| compound | symmetry | functional | formation energy [eV/atom] |
|---|---|---|---|
| GaMn2TiN | #123 | r2SCAN | -0.67 |